wurtzite (B4) ZnO with a bare (10-10) surface, surface Zn atom (bonded to 3 O, and to Cl of the adsorbate; 0.1 Å above the adsorbate-free surface's top heavy atom; one of 3 alike) beside reacted MoO2Cl2 (split into ClMoO2 (on O and Zn) and Cl (on Zn)), surface coverage 0.75 nm⁻²
functional: r²SCAN on r²SCAN+rVV10 geometries
remark: other products may be lower
Bader charge of Zn (ground state): 1.26 e
Bader charge of Zn (with the core hole, counting its charge): 1.82 e
range of the initial-state Zn 2p3/2 shifts over the like atoms (highest less lowest): 0.07 eV